First-principles data

Compound  System  Theory  Remark  Result
amorphous HfO2 with 6.7 F per nm²  MoO2Cl2 adsorbed on a full inhibitor layer of butanethiol (bound by BuSH + F* → C4H9S* + HF; 4.2 per nm²), less one molecule per cell,, 1.19 nm² cell  transition-state theory on HSE06-D3(BJ)//r2SCAN+rVV10  not checked against measurements; one patch of a glass that a learned potential made; the slab has a lower form; with estimated vibrations  Arrhenius parameter E_a of molecular desorption at 400 °C 1.03 eV; base-10 logarithm of the rate constant for desorption of the intact molecule in s⁻¹ at 250 °C 8.0; base-10 logarithm of the rate constant for desorption of the intact molecule in s⁻¹ at 400 °C 10.2; base-10 logarithm of the rate constant for desorption of the intact molecule in s⁻¹ at 550 °C 11.6
clean Cu(111) surface  reaction Ru(EtCp)(NC4H4) → C11H12NRu* + H* (by C-H scission; Ru(EtCp)(NC4H4) = (ethylcyclopentadienyl)(pyrrolyl)ruthenium) at a full inhibitor layer of butanethiol (bound by BuSH → C4H9S* + ½ H2; 6.1 per nm²), less one molecule per cell,, 1.48 nm² cell  rev-vdW-DF2//r2SCAN+rVV10  not checked against measurements  transition-state energy relative to the separated reactants 2.67 eV; activation barrier from the adsorbed state 3.20 eV; transition-state destabilization by the inhibitor (positive if raised), inhibited minus uninhibited surface at their respective best sites 2.15 eV; reaction energy before product desorption, relative to the separated reactants 2.13 eV
clean W(110) surface  reaction MoO2Cl2 → MoOCl2* + O* at a full inhibitor layer of butanethiol (bound by BuSH → C4H9S* + ½ H2; 6.1 per nm²), 1.48 nm² cell, gas at 10 Pa  transition-state theory on rev-vdW-DF2//r2SCAN+rVV10  not checked against measurements; from a constrained structure, not a true saddle; the adsorbed precursor is ionized, so this holds only at about one per cell; the inhibitors move aside, over an unknown barrier; the top may be a constrained point on the way into the layer; with estimated vibrations  log10 of the net turnover frequency in s⁻¹ at 250 °C, neglecting competing reactions -24.6; log10 of the net turnover frequency in s⁻¹ at 400 °C, neglecting competing reactions -19.2; log10 of the net turnover frequency in s⁻¹ at 550 °C, neglecting competing reactions -15.8
Mo(110) with a (2×1) overlayer of 0.5 ML O in threefold hollow sites  MoOCl4 adsorbed, 1.12 nm² cell  r2SCAN+rVV10  not checked against measurements; a lower, reacted state exists; a structure isn't fully relaxed; includes a rearrangement of the surface  E_ads of the molecule (negative = bound) -2.74 eV